DFT results

sodium lutetium tungstate [C2/c, no. 15] was studied in r²SCAN, where its calculated density equals 7.59 g cm⁻³, its decomposition energy (negative if stable) equals 15 meV atom⁻¹ and its cohesive energy (E_coh) equals 6.36 eV/atom.
Within r2SCAN+U, MnBr2 [P-3m1] is found to have a magnetization M of 0.0 μ_B/atom.
Within GW (G0W0@HSE06), Li2SrAs2 [I4/mmm, no. 139] (start: HSE06) is found to have a calculated E_gap of 0.7 eV.
Within r2SCAN+U, KCoO2 [P4/nmm, no. 129] is found to have a calculated density of 3.78 g cm⁻³ and a decomposition energy (negative if stable) of -34 meV atom⁻¹. When it is measured, the density is 3.65 g/cm³ (tetragonal, powder, directly measured, not X-ray density).
Within r2SCAN+U, ScWO4 [P21/c] is found to have a heat of formation of -2.9 eV/atom.
Within r²SCAN, Zr3Rh [Cmcm, no. 63] is found to have a heat of formation of -0.4 eV/atom.
Within r²SCAN, BeBCN3 [P1] is found to have a heat of formation of -0.9 eV/atom.
vanadium borate [Pnma, no. 62] was studied in GGA-PBE, where its heat of formation equals -2.3 eV/atom.